Calculated properties

Ag3CoZr4 in P4/mmm was studied in PBEsol+DMFT, where its calculated band gap equals 0.00 eV. AsAuC2Mn4 in P-6m2 was studied in PBEsol, where its elastic constant C13 equals 156.1 GPa, its elastic constant C33 equals 310.4 GPa, its elastic constant C44 equals 91.06 GPa, its largest spin moment on one atom equals 2.148 μB, its Poisson's ratio (Hill average) equals 0.310 and its longitudinal speed of sound in a polycrystal equals 5.802 km/s. A neutral Ag vacancy defect in AgBr3ClRb2 in Amm2 (pure-element reservoirs, 28-atom supercell) was studied in HSE06 (remark: doubtful: it includes the strain energy of another functional's geometry), where its formation energy equals 2.01 eV. Within optB88-vdW, Al on the Sn site in ordered Sn0.125Si0.875 in P21/m (25% Al-doped) is found to have a density of states within about 0.4 eV of the Fermi level of 0.079 states/eV per atom. A neutral C vacancy (next to 4 Hf and 2 Ti) in HfTi2C3 in I4/mmm (30-atom cell, from the pure elements) was studied in mBEEF (remark: doubtful: it includes the strain energy of another functional's geometry), where its formation energy equals 0.93 eV. marcasite FeS2 was studied in rSCAN, where its calculated band gap equals 1.27 eV. NbRhTaTi in F-43m was studied in MACE-MPA-0 (machine-learned potential), where its shear modulus (Hill average) equals 65.19 GPa, its Young's modulus (Hill average) equals 179.6 GPa, its elastic constant C11 equals 385.0 GPa, its elastic constant C12 equals 172.8 GPa, its elastic constant C44 equals 46.55 GPa and its Poisson's ratio (Hill average) equals 0.377. the (100) CsHO surface in Pnma (8.8-Å-thick slab) was studied in r2SCAN, where its surface energy equals 0.25 J/m2. The (100) surface of Ba2SrIn in I-4 (14.1 Å film) was studied in r2SCAN (remark: doubtful: it includes the strain energy of another functional's geometry), where its surface energy equals 0.37 J/m2. the (001) Al2OZr3 surface in P4132 (3.7-Å-thick slab) was studied in LDA, where its work function equals 3.69 eV. Within PBEsol, W on the Fe site (8-fold site) in Al2Fe3Si3 in P-1 (1/12 substitution) (remark: doubtful) is found to have a substitution energy of 1.48 eV. Hf2ZrTiN2 in Amm2 was studied in MACE-MPA-0 (machine-learned potential), where its bulk modulus equals 199 GPa. the (110) S5Sc6 surface in C2/m (15.5-Å-thick slab) was studied in HSE06, where its calculated band gap equals 0.00 eV. Co2Fe4Mn3Ni in Pmmm was studied in PET-OMat-S (machine-learned potential), where its bulk modulus equals 72 GPa. Pt2RhSn4 in R-3m was studied in HSE06, where its density of states within about 0.2 eV of the Fermi level equals 0.286 states/eV per atom. A neutral Cd vacancy defect (site 2 of 3) in ordered Mg0.25Cd0.75Se in P3m1 (simulation box of 32 atoms) was studied in HSE06, where its calculated widest gap near the Fermi level equals 1.523 eV, its calculated gap between filled and empty levels equals 0.000 eV and its largest spin moment on one atom equals 0.316 μB.